Task: estimate the r2SCAN result for non-crystalline Ge31Sb12Se57 (remark: a learned potential made the glass).
Answer: static dielectric constant 17.0

Task: estimate the r2SCAN result for non-crystalline 80SiO2-20CaO (mol%) (remark: a learned potential made the glass).
Answer: static dielectric constant 5.59

Q: What does r2SCAN give for non-crystalline 64Y2O3-36Ta2O5 (mol%) (remark: a learned potential made the glass)?
A: The static dielectric constant is 19.2.

Task: estimate the r2SCAN result for non-crystalline 39.3HfO2-15.6Y2O3-24.3SiO2-20.8SrO (mol%) (remark: a learned potential made the glass).
Answer: static dielectric constant 14.7